Computed values

DFT-PBE run on monoclinic BaSeS(010) surface in Cc, t_film = 4.9 Å finished: mean nearest-neighbour distance = 2.524 angstrom, height difference between the highest and lowest nuclei in the film = 3.714 angstrom, minimum nearest-neighbour distance = 2.263 angstrom
SevenNet-0 (machine-learned potential) run on hcp Ni(0001) surface, t_film = 12.3 Å finished: surface energy = 1.7 J/m^2; vs expt.: Ni (Fm-3m): mean surface energy = 1.9 J/m² (solid-vapour, near melting point)